Calculated properties

Q: What does rev-vdW-DF2 give for Ti_W point defect in suspended monolayer 2H-WSe$_{2}$ (remark: a lower bound, as the guest's own compounds aren't counted; not checked against measurements)?
A: The formation energy when neutral (W-rich, with Ti from hcp Ti) is -0.66 eV and the formation energy when neutral (Se-rich, with Ti from hcp Ti) is -2.14 eV.

Q: What does LAK give for HfCoP [Pnma] (r2SCAN structure, axes b < a < c) (remark: its Fermi surface is small, so slight doping could change this greatly)?
A: The ballistic conductance per area (across the (001) plane) is 0.0439 ×10¹⁵ S/m², the ballistic conductance per area (across the (100) plane) is 0.0382 ×10¹⁵ S/m², the ballistic conductance per area (across the (010) plane) is 0.0605 ×10¹⁵ S/m², the ballistic conductance per area (across the (110) plane) is 0.0565 ×10¹⁵ S/m², the ballistic conductance per area (across the (101) plane) is 0.0433 ×10¹⁵ S/m² and the ballistic conductance per area (across the (011) plane) is 0.0579 ×10¹⁵ S/m².